Calculated properties

| Formula | System | Theory | Remark | Result |
|---|---|---|---|---|
| non-crystalline InGaZnO4 | 12 O atoms (those within 4 Å of the defect) at an O vacancy (charge +2; the missing O was bonded to 1 In and 3 Zn; nearest metals Zn at 2.0 Å, In at 2.2 Å, Zn at 2.4 Å, Zn at 2.7 Å and Zn at 3.3 Å) | r2SCAN meta-GGA | not checked against measurements; a learned potential made the glass; includes a lasting rearrangement of the glass; without the cell's charged background, about 0.2 eV higher per unit of positive charge | average initial-state O 1s BE shift vs. the same atoms in the defect-free cell 0.16 eV |
| a-In–Ga–Zn–O with cation ratio In:Ga:Zn = 2:1:1 | 8 non-hydroxyl O atoms (those within 4 Å of the defect) at interstitial H (charge -1; as a hydroxyl; nearest metals In at 2.4 Å, In at 2.6 Å, Zn at 2.6 Å, In at 2.6 Å and In at 3.3 Å) | r2SCAN meta-GGA | not checked against measurements; a learned potential made the glass; it may ionize in a larger cell; metals trap two of the electrons, and in HSE06 such forms are almost never as stable as charge +1; without the cell's charged background, about 0.2 eV higher per unit of positive charge | average initial-state O 1s BE shift vs. the same atoms in the defect-free cell -0.18 eV |
| a-In–Ga–Zn–O with cation ratio In:Ga:Zn = 1:1:4 | 12 O atoms (those within 4 Å of the defect) at an O vacancy (charge 0; the missing O was bonded to 2 In and 2 Zn; nearest metals In at 1.8 Å, In at 2.2 Å, Zn at 2.4 Å, Zn at 3.0 Å and Zn at 3.4 Å) | r2SCAN meta-GGA | not checked against measurements; a learned potential made the glass; it may ionize in a larger cell | average initial-state O 1s BE shift vs. the same atoms in the defect-free cell 0.08 eV |
| amorphous In-Ga-Zn oxide (In:Ga:Zn = 1:2:1) | 12 O atoms (those within 4 Å of the defect) at an O vacancy (charge 0; the missing O was bonded to 3 Ga; nearest metals Ga at 1.6 Å, Ga at 1.6 Å, Ga at 2.4 Å, Ga at 3.2 Å and Zn at 3.4 Å) | r2SCAN meta-GGA | not checked against measurements; a learned potential made the glass | average initial-state O 1s BE shift vs. the same atoms in the defect-free cell -0.02 eV |
| a-In–Ga–Zn–O with cation ratio In:Ga:Zn = 10:1:1 | 18 non-hydroxyl O atoms (those within 4 Å of the defect) at an O vacancy holding two H (charge +2; as one H on metal and a hydroxyl; the missing O was bonded to 2 In, 1 Ga and 1 Zn; nearest metals In at 2.1 Å, Zn at 2.2 Å, In at 2.2 Å, Ga at 2.4 Å and Ga at 3.7 Å) | r2SCAN meta-GGA | not checked against measurements; a learned potential made the glass; without the cell's charged background, about 0.2 eV higher per unit of positive charge | average initial-state O 1s BE shift vs. the same atoms in the defect-free cell 0.21 eV |
| a-In-Ga-O (cation ratio In:Ga = 1:1) | 13 non-hydroxyl O atoms (those within 4 Å of the defect) at interstitial H (charge -1; as a hydroxyl; nearest metals In at 2.4 Å, Ga at 2.5 Å, In at 2.5 Å, In at 2.7 Å and Ga at 3.0 Å) | r2SCAN meta-GGA | not checked against measurements; a learned potential made the glass; metals trap two of the electrons, and in HSE06 such forms are almost never as stable as charge +1; includes a lasting rearrangement of the glass; without the cell's charged background, about 0.2 eV higher per unit of positive charge | average initial-state O 1s BE shift vs. the same atoms in the defect-free cell -0.29 eV |
| a-In–Ga–Zn–O with cation ratio In:Ga:Zn = 1:3:2 | 13 non-hydroxyl O atoms (those within 4 Å of the defect) at interstitial H (charge -1; as a hydroxyl; nearest metals Ga at 2.5 Å, Zn at 2.5 Å, Ga at 2.6 Å, In at 3.0 Å and Zn at 3.4 Å) | r2SCAN meta-GGA | not checked against measurements; a learned potential made the glass; metals trap two of the electrons, and in HSE06 such forms are almost never as stable as charge +1; without the cell's charged background, about 0.2 eV higher per unit of positive charge | average initial-state O 1s BE shift vs. the same atoms in the defect-free cell -0.15 eV |
| amorphous In-Ga-Zn oxide (In:Ga:Zn = 2:3:1) | 11 non-hydroxyl O atoms (those within 4 Å of the defect) at interstitial H (charge -1; as a hydroxyl; nearest metals Zn at 2.4 Å, In at 2.5 Å, In at 2.5 Å, In at 2.6 Å and In at 2.9 Å) | r2SCAN meta-GGA | not checked against measurements; a learned potential made the glass; metals trap two of the electrons, and in HSE06 such forms are almost never as stable as charge +1; includes a lasting rearrangement of the glass; without the cell's charged background, about 0.2 eV higher per unit of positive charge | average initial-state O 1s BE shift vs. the same atoms in the defect-free cell -0.09 eV |
| non-crystalline Ga2O3 | 108 O atoms, quenched sample no. 2, free of defects | r2SCAN meta-GGA | not checked against measurements; a learned potential made the glass | mean initial-state O 1s BE shift of the 3 atoms with 2 Ga nearest neighbors (vs. the overall O mean) -0.77 eV; mean initial-state O 1s BE shift of the 93 atoms with 3 Ga nearest neighbors (vs. the overall O mean) 0.02 eV; mean initial-state O 1s BE shift of the 12 atoms with 4 Ga nearest neighbors (vs. the overall O mean) 0.05 eV |
| a-In–Ga–Zn–O with cation ratio In:Ga:Zn = 3:1:2 | 12 O atoms (those within 4 Å of the defect) at an O vacancy (charge 0; the missing O was bonded to 2 In, 1 Ga and 1 Zn; nearest metals In at 1.5 Å, In at 1.7 Å, Ga at 2.3 Å, Zn at 2.9 Å and Ga at 3.4 Å) | r2SCAN meta-GGA | not checked against measurements; a learned potential made the glass; includes a lasting rearrangement of the glass | average initial-state O 1s BE shift vs. the same atoms in the defect-free cell 0.01 eV |
| a-In–Ga–Zn–O with cation ratio In:Ga:Zn = 1:3:6 | 13 O atoms (those within 4 Å of the defect) at an O vacancy holding one H (charge +1; as H on metal; the missing O was bonded to 1 In and 2 Zn; nearest metals Zn at 1.9 Å, In at 2.1 Å, Zn at 2.4 Å, Zn at 3.0 Å and Zn at 3.0 Å) | r2SCAN meta-GGA | not checked against measurements; a learned potential made the glass; without the cell's charged background, about 0.2 eV higher per unit of positive charge | average initial-state O 1s BE shift vs. the same atoms in the defect-free cell 0.20 eV |